Computed values

Within AK13, phosphorus-site oxygen (O_P) (site 3 of 3) in Al3NP2 [P-4m2] (1/16 substitution) (remark: doubtful) is found to have a net spin moment of the cell of 0.144 μB and a largest spin moment on one atom of 0.010 μB.
Within PBEsol, neutral antisite selenium on the lead sublattice (Se_Pb) in Pb2SeTe [I4_1/amd] (supercell size: 32 atoms) (remark: doubtful: the moment doesn't fit the electron count, so bands are partly filled on this k-mesh) is found to have a net spin moment of the cell of 0.936 μB and a largest spin moment on one atom of 0.299 μB.
Gallium-site ruthenium (Ru_Ga) in cubic GaN (1/16 substitution) was studied in TASK, where its net spin moment of the cell equals 1 μB and its largest spin moment on one atom equals 0.661 μB.
Neutral antisite tellurium on the cadmium sublattice (Te_Cd) (next to 2 Se and 2 Te) in Cd2Hg2SeTe3 [Amm2] (supercell size: 32 atoms) was studied in TPSS, where its net spin moment of the cell equals 2 μB and its largest spin moment on one atom equals 0.565 μB.
Mercury-site aluminum (Al_Hg) in Cs2CrHg2Br4 [I4/mmm] (1/8 substitution) was studied in PBEsol, where its net spin moment of the cell equals 16.91 μB and its largest spin moment on one atom equals 3.712 μB.
Within r2SCAN+D3(BJ)-ATM, sulfur-site chlorine (Cl_S) (site 7 of 7) in Sn2Pt2S7Se [Pm] (1/14 substitution) is found to have a net spin moment of the cell of 1 μB and a largest spin moment on one atom of 0.406 μB.
Within BEEF-vdW, Pb substituting for Tl (6-fold site) in Tl2MoO4 [C2] (1 in 8) is found to have a net spin moment of the cell of 0.999 μB and a largest spin moment on one atom of 0.176 μB.
Within HSE06, oxygen-site silicon (Si_O) in NaCl-type BaO (1/27 substitution) is found to have a net spin moment of the cell of 2 μB and a largest spin moment on one atom of 0.463 μB.
Within r2SCAN+rVV10, H substituting for O (site 1 of 2) in SiO2 [P6322] (1 in 24) is found to have a net spin moment of the cell of 1 μB and a largest spin moment on one atom of 0.206 μB.
Bi substituting for V in Zr3VN4 [R-3m] (1 in 4) was studied in HSE06, where its net spin moment of the cell equals 7.324 μB and its largest spin moment on one atom equals 2.070 μB.
Within TPSS, oxygen-site hydrogen (H_O) (site 3 of 4) in CaAl2O4 [P2_1/m] (x_H = 12.5%) is found to have a net spin moment of the cell of 1 μB and a largest spin moment on one atom of 0.141 μB.
A neutral bismuth vacancy (V_Bi) (site 2 of 3) in Bi3SbSTe5 [Cm] (supercell size: 30 atoms) was studied in rVV10 (remark: doubtful), where its net spin moment of the cell equals 0.963 μB.
A neutral carbon vacancy (V_C) (site 2 of 3) in CrHfCN [P3m1] (supercell size: 48 atoms) was studied in HSE06, where its net spin moment of the cell equals 33.78 μB and its largest spin moment on one atom equals 2.936 μB.
Within HSE03, barium-site gadolinium (Gd_Ba) in cubic perovskite BaNbO3 (1/8 substitution) (remark: doubtful) is found to have a net spin moment of the cell of 1 μB.
Zirconium-site tantalum (Ta_Zr) in ZrW2O8 [Pmn2_1] (1/4 substitution) was studied in BLYP (remark: doubtful: the moment doesn't fit the electron count, so bands are partly filled on this k-mesh), where its net spin moment of the cell equals 0.704 μB and its largest spin moment on one atom equals 0.232 μB.
Within HSE06, V substituting for Mn in MnI4 [P-1] (1 in 6) is found to have a net spin moment of the cell of 16 μB and a largest spin moment on one atom of 4.044 μB.